Density: calculated and measured

rutile-type PdF2
- calculated, PBE0: 5.63 g/cm³
- calculated, hybrid DFT (HSE06): 5.62 g/cm³
- calculated, DFT-PBE: 5.649 g/cm³
- measured: 5.8 g/cm³ (tetragonal)
- measured: 5.76 g/cm³ (tetragonal, 298 K)
- measured: 5.85 g/cm³ (rutile)

rutile GeO2 (P42/mnm)
- calculated, DFT-PBE: 5.938 g/cm³
- calculated, hybrid DFT (HSE06): 6.25 g/cm³
- calculated, PBE0: 6.25 g/cm³
- calculated, DFT (r2SCAN): 6.22 g/cm³
- calculated, DFT-PBEsol: 6.144 g/cm³
- measured: 6.239 g/cm³ (α, tetragonal, 293 K)
- measured: 6.279 g/cm³ (rutile structure, 298 K)

Ba(ClO3)2·H2O (C2/c)
- calculated, r2SCAN+rVV10: 3.34 g/cm³
- calculated, DFT (r2SCAN): 3.25 g/cm³
- measured: 3.18 g/cm³ (monoclinic, 298 K)
- measured: 3.179 g/cm³ (listed as specific gravity)

ReAl12 (Im-3)
- calculated, DFT (r2SCAN): 4.04 g/cm³
- measured: 3.97 g/cm³ (X-ray)

Ag2Te (P21/m)
- calculated, DFT-PBE: 3.1 g/cm³
- measured: 8.5 g/cm³ (monoclinic)

Mn4Nb2O9 (P-3c1)
- calculated, r2SCAN+U: 5.2 g/cm³
- calculated, DFT (r2SCAN): 5.28 g/cm³
- measured: 5.19 g/cm³ (298 K, X-ray density)

Sr5(PO4)3F (P63/m)
- calculated, DFT (r2SCAN): 4.12 g/cm³
- measured: 4.132 g/cm³ (hexagonal, calculated from X-ray cell)
- measured: 4.19 g/cm³ (apatite, synthetic)

brownmillerite Ca2Al2O5
- calculated, DFT-PBE: 3.41 g/cm³
- calculated, r2SCAN+rVV10: 3.53 g/cm³
- calculated, DFT (r2SCAN): 3.5 g/cm³
- calculated, hybrid DFT (HSE06): 3.5 g/cm³
- measured: 3.481 g/cm³ (X-ray density)

Gd3Co (Pnma)
- calculated, DFT (r2SCAN): 8.24 g/cm³
- measured: 8.29 g/cm³ (Fe3C type, single crystal, X-ray density, single-crystal X-ray diffraction)

Tl2SnTe5 (I4/mcm)
- calculated, r2SCAN+rVV10: 7.25 g/cm³
- calculated, DFT (r2SCAN): 6.96 g/cm³
- measured: 7.4 g/cm³ (tetragonal, X-ray density)

PbFCl-type CeOCl (P4/nmm)
- calculated, DFT-PBEsol: 5.891 g/cm³
- measured: 5.5 g/cm³ (tetragonal)

NaUO2(BO3) (Pbcm)
- calculated, DFT (r2SCAN): 5.49 g/cm³
- measured: 5.5 g/cm³ (orthorhombic, X-ray)